Simulation summary

With one-shot HSE06 on r2SCAN+rVV10 orbitals and geometries, we obtain for an isolated TiO<sub>2</sub>(101) slab of 4 cation layers cleaved from bulk anatase (I41/amd) (2×1 cell, with 2 × (O replaced by 2 F) on each face per 39 Å² cell) (remark: not checked against measurements; these methods wrongly put other TiO2 phases below rutile) an energy relative to the bulk rutile (P42/mnm) phase and free HF and H2O at 0 K of -252.4 meV per cation and an energy of the crystal that it was cut from relative to the bulk rutile (P42/mnm) phase of -90.5 meV per cation.